Calculated properties

[r2SCAN + spin-orbit coupling] KYTe₂ (space group R3̄m, no. 166): relaxation-time-normalized electrical conductivity of the undoped crystal at 600 K = 1.5e-05 ×10¹⁸ per Ω m s
[r2SCAN+rVV10] Ca₂HgUS₆ (space group R3, no. 146): principal EFG component V_zz at the Hg site = 55.5 ×10²¹ V/m², Hg quadrupolar asymmetry parameter η_Q = 0.00, magnitude of the Hg quadrupole coupling constant = 519 MHz, highest NQR transition frequency for Hg = 259 MHz